Simulation summary

compound  space group  case  functional  formation energy [eV/atom]  experimental value
wurtzite ZnSe  -  -  r²SCAN  -0.85  ZnSe (F-43m): formation enthalpy = -163 kJ/mol (298 K)
C$_{7}$H$_{9}$N$_{2}$NaO$_{6}$  P$\bar{1}$  -  r2SCAN+rVV10  -0.58  -
Sr$_{0.369}$Ba$_{0.631}$O  Fm$\bar{3}$m  random-alloy phase  r²SCAN  -2.82  -
Ti3.75Sc1.25Ge3  P63/mcm  random alloy  r²SCAN  -0.75  -